Calculated properties

HCl on fluorinated α-Al$_2$O$_3$(1$\bar{1}$02) (8.2 terminal and 8.2 bridging F per nm²), molecular adsorption, coverage 0.82 nm⁻² / r2SCAN+rVV10 (remark: the surface is metastable, as it has a lower form) / shortest Cl-H···F hydrogen bond length, from adsorbate H to acceptor F: 2.15 Å / largest change in Cl-H bond length on adsorption: 0.005 Å
acetic acid adsorbed on amorphous Si2N2O with 1.7 NH2, 3.4 OH and 3.4 NH per nm², molecular adsorption, coverage 0.85 nm⁻² / r2SCAN+rVV10 (remark: one small patch, and a learned potential made the glass; the surface is metastable, as it has a lower form) / shortest O-H···N hydrogen bond length, from adsorbate H to acceptor N: 1.64 Å / largest change in O-H bond length on adsorption: 0.063 Å / largest change in C-O bond length on adsorption: -0.035 Å / largest change in C-H bond length on adsorption: 0.003 Å
SiH3(NMe2) adsorbed on amorphous SiO2 with 4.1 OH per nm², molecular adsorption, coverage 0.69 nm⁻² / r2SCAN+rVV10 (remark: one small patch, and a learned potential made the glass; the surface is metastable, as it has a lower form) / shortest O-H···N hydrogen bond length, from surface H to acceptor N: 1.63 Å / largest change in Si-N bond length on adsorption: 0.035 Å / largest change in C-N bond length on adsorption: 0.025 Å / largest change in Si-H bond length on adsorption: -0.012 Å
HBr on OH-terminated 4H-SiC(0001), all top-layer Si dangling bonds capped by OH, molecular adsorption, coverage 1.02 nm⁻² / r2SCAN+rVV10 (remark: an idealized termination) / shortest Br-H···O hydrogen bond length, from adsorbate H to acceptor O: 1.77 Å / largest change in Br-H bond length on adsorption: 0.034 Å